ordered CrIn0.5Ga0.5O3 (space group Pm); DFT-PBEsol; heat of formation -1.75 eV atom⁻¹